Calculated properties

At the r2SCAN + T-matrix and Boltzmann transport level, selenium incorporated on the oxygen sublattice (Se$_{\mathrm{O}}$) in monoclinic Ga$_{2}$O$_{3}$ (threefold-coordinated O site with two octahedral Ga neighbors, charge state +2, Se relaxed off-site, no free-carrier scattering, 1×10²⁰ defects/cm³, direction-averaged) (remark: this method missed its lab check on dopants that give free carriers; the defect's scattering is probably a little low) shows a lattice thermal conductivity at 300 K with a boundary scattering length of 20 nm of 4.84 W m-1 K-1, a lattice thermal conductivity at 300 K with a boundary scattering length of 100 nm of 7.21 W m-1 K-1 and a lattice thermal conductivity at 300 K with a boundary scattering length of 1000 nm of 10.6 W m-1 K-1.
At the HSE06-D3(BJ)//r2SCAN+rVV10 level, the etch step CF4(g) → CF3 (on 1 O and 1 Ti) + F (on 1 Ti), with the surface's Ti-O parted (CF4 breaking its C-F bond) on clean anatase TiO$_{2}$ (001) slab (A = 1.28 nm² per surface cell) (remark: not checked against measurements; a higher saddle may lie on the way; the saddle covers only a later part of the step; the surface is metastable, as it has a lower form) shows an activation energy from the adsorbed state of 1.82 eV, an E$_{TS}$ relative to the separated reactants of 1.64 eV and a highest overall barrier between any state and a later state on the energy profile of 1.82 eV.